a-InGaZnO₄ obtained at a quenching rate of 3 K ps⁻¹, Ga atom (neighbours O at 1.76, 1.79 and 1.81 Å; nearest metal Zn at 3.10 Å; 2.25 Å from the defect) at an O vacancy (charge +2; the missing O was bonded to 1 In and 2 Ga; nearest metals Ga at 2.2 Å, In at 2.5 Å, Ga at 2.7 Å, Ga at 3.2 Å and In at 3.7 Å)
functional: r²SCAN ΔSCF
remark: not checked against measurements; a learned potential made the glass; includes a lasting rearrangement of the glass; without the cell's charged background, about 0.2 eV higher per unit of positive charge
Ga 2p binding energy relative to the average for gallium in the defect-free film: 0.85 eV

monoclinic Ga₂O₃, Va_O-Mg_Ga pair, charge +1, on the O site with 4 Ga at 1.87 to 2.08 Å and the Ga site with 6 O at 1.94 to 2.08 Å, atom: Ga with 5 O at 1.86 to 2.05 Å, 2.3 Å from the defect
functional: r²SCAN ΔSCF
remark: such values missed their lab check, which had only other elements
ΔEB(Ga 2p) relative to the same site in the perfect lattice: 0.64 eV
Ga 2p BE shift referenced to the mean over Ga sites in the pristine host: 0.60 eV
initial-state contribution to the Ga 2p core-level shift relative to the same site in the perfect crystal: 0.68 eV
screening contribution to the Ga 2p binding-energy shift with respect to the corresponding site in the pristine crystal: -0.04 eV

amorphous indium gallium oxide with an atomic In:Ga ratio of 1:5, random atom, pristine
functional: LAK ΔSCF on r²SCAN geometries
remark: not checked against measurements; a learned potential made the glass
mean shift in Ga 2p core-electron binding energy (ΔCEBE) across 4 sites, measured from the gallium average in the defect-free film: -0.03 eV
Ga 2p core-level binding energy shift relative to the Ga average in the defect-free film (minimum over 4 sites): -0.52 eV
Ga 2p core-level shift (CLS) from the mean Ga 2p BE of the defect-free film, maximum across 4 sites: 0.33 eV
Ga 2p ΔBE spread (1σ over 4 sites): 0.36 eV
mean shift in In 3d core-electron binding energy (ΔCEBE) across 4 sites, measured from the indium average in the defect-free film: 0.09 eV
In 3d core-level binding energy shift relative to the In average in the defect-free film (minimum over 4 sites): -0.40 eV